Computed values

Calculations on MAX-phase V$_2$GaC with GGA-PBEsol (remark: not checked against measurements) yield a ρ₀λ product along a (constant mean free path approximation) of 10.0 ×10⁻¹⁶ Ω m², a resistivity–mean free path product for transport along c, constant-λ approximation of 17.7 ×10⁻¹⁶ Ω m² and a product of bulk resistivity and electron mean free path, averaged over current directions, with constant mean free path of 11.7 ×10⁻¹⁶ Ω m².
Calculations on Ba$_2$Pd in Pnma (r2SCAN structure, axes b < a < c) with r²SCAN + SOC yield a ρ₀λ product along a (constant mean free path approximation) of 26.1 ×10⁻¹⁶ Ω m², a b-axis ρ₀λ figure of merit in the constant-mean-free-path approximation of 29.5 ×10⁻¹⁶ Ω m², a resistivity–mean free path product for transport along c, constant-λ approximation of 65.1 ×10⁻¹⁶ Ω m² and a resistivity times electron mean free path (same λ for all states, from the directional mean of the conductivity) of 34.2 ×10⁻¹⁶ Ω m².
Calculations on Pt$_3$Bi$_2$Se$_2$ in I2$_1$3 (r2SCAN structure) with HSE yield a product of bulk resistivity and electron mean free path, ρ₀λ, for constant mean free path of 32.6 ×10⁻¹⁶ Ω m².
With GGA-PBEsol, we obtain for antifluorite diiridium phosphide (r2SCAN structure) (remark: the lattice has imaginary phonons at 295 K in one or more functionals) a product of bulk resistivity and electron mean free path, ρ₀λ, for constant mean free path of 9.16 ×10⁻¹⁶ Ω m².